Task: estimate the MS-PBEl result for orthorhombic Cu₃AsTe₄ [Pmn2₁].
Answer: density of states within about 0.4 eV of the Fermi level 0.412 states/eV per atom

Task: estimate the DFT-PBEsol result for tetragonal CrAgTeF₂ [P4/mmm] (spins up-up-down).
Answer: density of states within about 0.4 eV of the Fermi level 0.315 states/eV per atom, spin polarisation near the Fermi level 15.54 % and largest spin moment on one atom 3.194 μB

Task: estimate the DFT (LDA) result for tetragonal MnH₂ [I4/mmm] (remark: not the ground state).
Answer: density of states within about 0.4 eV of the Fermi level 0.852 states/eV per atom and largest spin moment on one atom 0.000 μB

Q: What does DFT-r2SCAN give for Pt6Mn5Fe [C2/m] (on the lattice of Ni6Mn5Fe) (remark: doubtful: it relaxed to a cell whose proportions differ from the given one's by over 8%)?
A: The density of states within about 0.4 eV of the Fermi level is 0.569 states/eV per atom, the spin polarisation near the Fermi level is -4.96 % and the largest spin moment on one atom is 3.706 μB.